PET-OMAD-S (machine-learned potential) predicts that Cs$_2$IBr$_3$ (space group Cm, #8) has a θ$_D$ from the mean sound velocity of 85.45 K. MACE-MPA-0 (machine-learned potential) gives Co$_6$Cu$_2$AgAl$_6$ (space group Fmmm, #69) (remark: doubtful: it relaxed to a cell whose proportions differ from the given one's by over 8%) a θ$_D$ from the mean sound velocity of 414.4 K.